Simulation summary

In9SnBi2 in P4/mmm, neutral point defect V_In (site 2 of 4), 24-atom cell / AM05 / mean density of states in a window of roughly ±0.4 eV centred on EF 0.523 states/eV per atom
Sc10As3Se3 in P31m, neutral point defect V_Sc (15-fold site), 48-atom cell / r²SCAN / average outward breathing displacement of the defect's nearest neighbours -0.020 angstrom / maximum host-atom displacement Δr_max 0.125 angstrom
NbMo3S7Se in Cm, neutral point defect V_Mo (next to 6 S), 24-atom cell, from the pure elements / r²SCAN (remark: doubtful: it includes the strain energy of another functional's geometry) / formation energy E_f 5.15 eV
La3Cu2Sn2 in Immm / BEEF-vdW / mean density of states in a window of roughly ±0.2 eV centred on EF 1.030 states/eV per atom / maximum local spin moment 0.000 μ_B
CrSnO2 in R-3m, point defect S_O, 1 in 14 / r²SCAN+rVV10 (remark: doubtful: it includes the strain energy of another functional's geometry) / substitution energy 3.09 eV
orthorhombic lithium thioindate, (100) surface plane, 13.8 Å film / MVS / ionization potential 6.33 eV
Ca2AuGa in P4/mmm, (110) surface plane, 10.1 Å film / HISS+SOC / calculated bandgap energy 0.00 eV
Au2In2SnBi in R3m, (11-20) surface plane, 9.3 Å film / HSEsol / mean density of states in a window of roughly ±0.2 eV centred on EF 0.429 states/eV per atom